First-principles data

potassium silver lead chloride K₃Ag₂PbCl₉ [P3̄m1] by r²SCAN+rVV10 => CIELAB lightness 32, a* coordinate in CIELAB color space 39, b* coordinate in CIELAB colour space 20, C* 44
yttrium scandium sulfide YSc₂S₃ [Immm] by DFT-r2SCAN => CIELAB lightness 84, a* coordinate in CIELAB color space -1, b* coordinate in CIELAB colour space 38, C* 38
Ho-Pt-Al compound HoPtAl [Pnma] by DFT-r2SCAN => CIELAB lightness 77, a* coordinate in CIELAB color space 5, b* coordinate in CIELAB colour space 2, C* 5
Y3ScC2Te2 [P3m1] by DFT-r2SCAN => CIELAB lightness 68, a* coordinate in CIELAB color space -5, b* coordinate in CIELAB colour space 13, C* 14